{"formula": "zinc-blende InP", "sg": "F-43m", "xc": "DFT-PBEsol", "P–In interatomic distance (4 closest In neighbours) [Å]": 2.57, "longitudinal force constant ΦL(P–In) for the 4 In atoms nearest to P [eV/Å²]": 5.6}